Computed values

compound	case	theory	remark	built-in voltage (top electron barrier minus bottom, at zero displacement field) [V]
a shorted capacitor of polar (Pca21) Hf0.5Zr0.5O2 (001) between Mo(110) electrodes	8 cation planes thick, ordered alloy, bcc Mo strained to fit the film, abrupt single-domain model, polarization counted from cubic fluorite, with 1/2 N added for each outermost cation at its top interface	r2SCAN+rVV10	not checked against measurements; such voltages were far off in lab checks, mostly with the wrong sign	-0.03
shorted FeCAP made of (001)-oriented Pca21 Hf0.5Zr0.5O2 and W(110) electrodes	8 cation planes thick, ordered alloy, bcc W strained to fit the film, abrupt single-domain model, polarization counted from cubic fluorite, with 1/6 O removed for each outermost cation at its top interface	r2SCAN+rVV10	not checked against measurements; such voltages were far off in lab checks, mostly with the wrong sign	-0.09
shorted FeCAP made of (111)-oriented Pca21 Hf0.5Zr0.5O2 and Ru(0001) electrodes	6 cation planes thick, ordered alloy, hcp Ru strained to fit the film, abrupt single-domain model, polarization counted from cubic fluorite, with Ta in place of all the outermost cations and 1/2 O added for each outermost cation at its top interface	PBEsol on r2SCAN+rVV10 geometries	not checked against measurements; such voltages were far off in lab checks, mostly with the wrong sign	-0.50
shorted capacitor of wurtzite Al0.67Sc0.33N (0001) on Ti-ended TiN(111) and under Al(111)	8 cation planes thick, ordered alloy with zigzag chains of the rarer cation, rock-salt TiN and fcc Al strained to fit the film, abrupt single-domain model	r2SCAN+rVV10	not checked against measurements; the bottom electrode is strained by up to 5.6%; an electrode reconstructed; such voltages were far off in lab checks, mostly with the wrong sign	-0.10